- cubic diamond (C), defect pair of substitutional silicon and substitutional sulfur, charge -1, spin 1/2, about Cs symmetry, nucleus: C with 4 C at 1.50 to 1.57 Å, 1.5 Å from the atom with the most spin: PBEsol on HSE06 geometries isotropic HFCC for ¹³C 44.0 MHz, dipolar part of the ¹³C hyperfine interaction, (A∥ − A_iso)/2 0.95 MHz, integrated spin magnetization in the atom's Voronoi volume 0.010 electrons